DFT results

[r2SCAN+rVV10] amorphous InGaZnO4 slab bearing 6.9 OH per square nanometer of surface, band of the bend of OH bonded to Ga (the lower in wavenumber of 2 such; one mode per cell) at the reacting site before the step O-H* + O-AlMe2* → (O)2AlMe* + CH4 (earlier: AlMe3 monomer binds at O-H and loses Me as CH4), simulation cell of 1.2 nm² (remark: not checked against measurements; one small patch, and a learned potential made the glass; noisy force constants): IR intensity per cell from the dynamic dipole normal to the surface = 21 km/mol
[r2SCAN] m-O2Zr, vacancy-scandium pair (VO–ScZr), charge state -1, at the O site coordinated by 4 Zr at 2.15–2.27 Å (remark: such values missed their lab check): defect-induced change in the 1s binding energy of one oxygen atom 2.1 Å from the center of the defect (initial-state model, relative to the perfect crystal) = -0.34 eV, defect-induced change in the 1s binding energy of one oxygen atom 2.2 Å from the center of the defect (initial-state model, relative to the perfect crystal) = -0.37 eV, defect-induced change in the 1s binding energy of one oxygen atom 2.3 Å from the center of the defect (initial-state model, relative to the perfect crystal) = -0.39 eV, defect-induced change in the 1s binding energy of one oxygen atom 2.4 Å from the center of the defect (initial-state model, relative to the perfect crystal) = -0.34 eV, defect-induced change in the 1s binding energy of one oxygen atom 2.9 Å from the center of the defect (initial-state model, relative to the perfect crystal) = -0.10 eV, defect-induced change in the 1s binding energy of one oxygen atom 3.0 Å from the center of the defect (initial-state model, relative to the perfect crystal) = -0.37 eV